tetragonal Gd2Mo3O12: calculated and measured properties

Lattice constant a
- calculated, PBEsol: 7.411 Å
- lab: 7.393 Å (HT-form, tetragonal)

Lattice constant c
- calculated, PBEsol: 10.64 Å
- lab: 10.67 Å (HT-form, tetragonal)